{"compound": "non-polar orthorhombic HfO2 (space group Pbcn)", "system": "on a (001) polar-phase template at -3% epitaxial strain, each phase in its own minimum-energy orientation", "method": "LDA", "remark": "not checked against measurements", "min(apc, bpc, cpc) [angstrom]": 4.828, "intermediate edge length of the pseudocubic cell [angstrom]": 5.027, "longest pseudocubic axis [angstrom]": 5.743}
{"compound": "polar orthorhombic (Pca21) Hf0.5Zr0.5O2 with Ge on 6.25% of the cation sites", "system": "clamped to the polar phase's (111) plane at +1% biaxial strain, in its own lowest orientation, one quasi-random Hf15Zr15Ge2O64 cell", "method": "LDA", "remark": "not checked against measurements", "min(apc, bpc, cpc) [angstrom]": 4.987, "intermediate edge length of the pseudocubic cell [angstrom]": 5.011, "longest pseudocubic axis [angstrom]": 5.244}
{"compound": "t-HfO2:Nd (P42/nmc) with 18.8% Nd on the cation sublattice and 4.69% charge-compensating V_O on the O sublattice", "system": "fully relaxed, single Hf26Nd6O61 SQS", "method": "LDA", "remark": "not checked against measurements; the tetragonal cell is distorted, and is tetragonal only on average; nearer to cubic than to tetragonal", "min(apc, bpc, cpc) [angstrom]": 5.103, "intermediate edge length of the pseudocubic cell [angstrom]": 5.104, "longest pseudocubic axis [angstrom]": 5.110}
{"compound": "antipolar orthorhombic (Pbca) ZrO2 with Ti on 6.25% of the cation sites", "system": "clamped to the polar phase's (001) plane at -2% biaxial strain, in its own lowest orientation, one quasi-random Zr30Ti2O64 cell", "method": "LDA", "remark": "not checked against measurements", "min(apc, bpc, cpc) [angstrom]": 4.895, "intermediate edge length of the pseudocubic cell [angstrom]": 5.097, "longest pseudocubic axis [angstrom]": 5.196}
{"compound": "P42/nmc tetragonal Hf0.5Zr0.5O2 containing 6.25% calcium and 6.25% tungsten on the metal sites", "system": "fully relaxed, single Hf14Zr14Ca2W2O64 SQS", "method": "r2SCAN", "remark": "not checked against measurements; the tetragonal cell is distorted, and is tetragonal only on average", "min(apc, bpc, cpc) [angstrom]": 5.094, "intermediate edge length of the pseudocubic cell [angstrom]": 5.096, "longest pseudocubic axis [angstrom]": 5.268}
{"compound": "monoclinic HfO2, space group P21/c, with Ce substituted on 6.25% of the cation sublattice", "system": "in-plane lattice fixed to the polar phase's (001) plane at -3% biaxial strain, most stable orientation of this phase, one Hf30Ce2O64 special quasirandom structure", "method": "r2SCAN", "remark": "not checked against measurements", "min(apc, bpc, cpc) [angstrom]": 4.906, "intermediate edge length of the pseudocubic cell [angstrom]": 5.110, "longest pseudocubic axis [angstrom]": 5.452}
{"compound": "Ce-substituted Pbca Hf0.5Zr0.5O2 (antipolar orthorhombic), Ce/(all cations) = 6.25%", "system": "in-plane lattice fixed to the polar phase's (001) plane at -3% biaxial strain, most stable orientation of this phase, one Hf15Zr15Ce2O64 special quasirandom structure", "method": "LDA", "remark": "not checked against measurements", "min(apc, bpc, cpc) [angstrom]": 4.874, "intermediate edge length of the pseudocubic cell [angstrom]": 5.058, "longest pseudocubic axis [angstrom]": 5.260}
{"compound": "antipolar orthorhombic (Pbca) Hf0.5Zr0.5O2 with Mg on 3.12% of the cation sites and compensating vacancies on 1.56% of the O sites", "system": "clamped to the polar phase's (111) plane at +1% biaxial strain, in its own lowest orientation, one quasi-random Zr16Hf15MgO63 cell", "method": "r2SCAN", "remark": "not checked against measurements", "min(apc, bpc, cpc) [angstrom]": 5.059, "intermediate edge length of the pseudocubic cell [angstrom]": 5.107, "longest pseudocubic axis [angstrom]": 5.279}